According to HISS, Si on Ga's site with added H near the interface of Si3N4 on the polar faces of GaN (0.8 Å into the GaN from interface 1, the Ga face, (0001), of GaN against Si3N4) (remark: one site in one model; one charge is only metastable; its depth differs with its charge; the same calculation in HSE06 missed its lab check) has a transition level above valence band of GaN (+2/+1) of 4.39 eV. According to HISS, a V_N–F pair near the Al2SiO5/GaN(0001) heterointerface (at a depth of 0.8 Å in GaN, measured from interface 2 between its N face (000-1) and Al2SiO5) (remark: one site in one model; includes a wider rearrangement of the stack; its depth differs with its charge; the same calculation in HSE06 missed its lab check) has a transition level above valence band of GaN (+2/0) of 2.89 eV.